Compound; Case; Functional; Remark; Initial-state O 1s binding energy relative to the average for oxygen in the defect-free film [eV]; Defect-induced initial-state shift in the O 1s binding energy of the same atom [eV]
non-crystalline InGaZnO4 formed by cooling at 3 kelvin per picosecond; "O atom (bonded to 3 In; 2.91 Å from the defect) at interstitial H (charge -1; as H on metal; nearest metals In at 1.8 Å, Ga at 1.9 Å, Ga at 2.5 Å, Ga at 2.8 Å and In at 3.8 Å)"; r²SCAN; "not checked against measurements; a learned potential made the glass; usually not the lowest form at this charge; includes a lasting rearrangement of the glass; without the cell's charged background, about 0.2 eV higher per unit of positive charge; with the core hole its sign may differ"; -0.58; -0.15